CdHg₂Te₅Zn₂ in R3m, #160
functional: vdW-DF2
calculated energy gap: 0.00 eV

Ir₃Y₂Zr in P4/mmm, #123, -1% biaxial strain in the (001) plane
functional: LAK
remark: doubtful
DOS within ~0.2 eV of EF: 0.347 states/eV per atom

U2Ni3Al in P63/mmc
functional: r2SCAN
remark: doubtful; without LO-TO splitting
highest-frequency Γ mode without LO–TO splitting: 362 1/cm

BaGa₆Pd in P4/mmm, #123, +1% biaxial strain in the (001) plane
functional: r2SCAN
strain-induced change in total energy: 1.300 meV per atom
avg. in-plane stress (+ = tension): 1.080 GPa

CaCuAsF in P4/nmm
functional: WC
DOS within ~0.2 eV of EF: 0.399 states/eV per atom

MnO₃Ti-II, -2.4% biaxial strain in the (0001) plane
functional: r2SCAN
strain perpendicular to the (0001) plane: 2.389 %

Al₂BaO₆Zr in P4/mmm, #123, at 10 GPa
functional: r2SCAN
volume change: -4.278 %

Ba₂CrO₆U in P4/mmm, #123, P4/mmm order with 33% unlike pairs
functional: MACE-MPA-0 (machine-learned potential)
volume per atom: 15.2 A^3/atom

FeCo2Ge in P4/mmm, -0.8% biaxial strain in the (001) plane
functional: r2SCAN
DOS within ~0.2 eV of EF: 0.302 states/eV per atom
average Fermi velocity: 5.432 10⁵ m/s
spin polarisation near the Fermi level: 12.54 %
maximum local spin moment: 3.013 Bohr magnetons

Ag₃CsF₆ in Cmmm, #65
functional: SOGGA
ΔHf: -1.38 eV per atom

PtS₄V in P3̄m1, #164
functional: SCAN
calculated energy gap: 0.00 eV

C₇H₈N₄Te in P2₁, #4, -3% biaxial strain in the (010) plane
functional: rVV10
volume per atom: 10.8 A^3/atom

HfO₂ in Pmn2₁, #31, +3.38% shear strain between [100] and [010]
functional: r2SCAN
me*: 1.07 mₑ

C₁₄H₈CuN₆O₂ in P1̄, #2, at 3 GPa
functional: HSE06+D3(BJ)
calculated energy gap: 2.44 eV

S₃Sb₂, nanosheet, +1.6% uniaxial strain along a shortest lattice vector, other dimensions held
functional: PBEsol
E_vac − E_VBM: 5.42 eV

Al₆K in Pm3̄m, #221
functional: N12
DOS within ~0.2 eV of EF: 0.622 states/eV per atom
polycrystalline shear modulus in the Voigt-Reuss-Hill approximation: 5.31 GPa
Young's modulus E in the Hill approximation: 15.13 GPa
elastic stiffness c11: 62.85 GPa
elastic stiffness c12: 18.03 GPa
elastic stiffness c44: 0.75 GPa

Ti4NiAg in P4/mmm, -1% biaxial strain in the (110) plane
functional: HSEsol
DOS within ~0.2 eV of EF: 0.464 states/eV per atom
strain-induced change in total energy: 1.972 meV per atom
avg. in-plane stress (+ = tension): -2.000 GPa

CrMo₆V in Cmmm, #65
functional: vdW-DF2
volume per atom: 15.9 A^3/atom

CuNiSi₂Zr in I4̄m2, #119
functional: SevenNet-0 (machine-learned potential)
elastic stiffness c44: 47.90 GPa
Poisson's ratio (Voigt–Reuss–Hill average): 0.372
polycrystalline longitudinal sound velocity: 5.646 km s⁻¹
speed of sound (shear waves, polycrystal): 2.547 km s⁻¹
θD^el: 352.9 K

AlH₅Na₂ in P4/mmm, #123, +3.6% biaxial strain in the (110) plane
functional: HSE06
absorption edge at α = 10 μm⁻¹: 5.682 eV
reflectance (589 nm): 6.636 %
589 nm refractive index: 1.694
k at 589 nm: 0.000
193 nm refractive index: 2.239
k at 193 nm: 0.568

AsCoS in P2/m, #10
functional: PET-OMat-S (machine-learned potential)
ΔE (vs. Pca21 phase): 123.2 meV per atom

LaSe₄Sr₃ in Cmmm, #65
functional: HSE06
DOS within ~0.2 eV of EF: 0.237 states/eV per atom

AgBrOPb in P4/nmm, #129, at 1 GPa
functional: HSE06
calculated energy gap: 1.22 eV

Ag₂InS₂Se in Cc, #9, +1% biaxial strain in the (001) plane
functional: SOGGA
remark: doubtful: the average over energy may be far from the value at the Fermi level itself, and can even change the other way
DOS within ~0.4 eV of EF: 0.483 states/eV per atom